First-principles data

Y6C2NS3 in C2/m, monoclinic by r2SCAN → perceptual lightness L* 59, color coordinate a* -1, colour coordinate b* 2, chroma (C*_ab) 3
VRu2Ir6 in C2/m, monoclinic by r2SCAN → perceptual lightness L* 89, color coordinate a* 0.00, colour coordinate b* 1, chroma (C*_ab) 1